First-principles data

Calculations on the gas-phase reaction Al(N(CH3)2)F2 → AlF2 + N(CH3)2 with r2SCAN-D4//PBE0-D3(BJ) (remark: not checked against measurements) yield a reaction enthalpy at 298 K of 360.4 kJ/mol.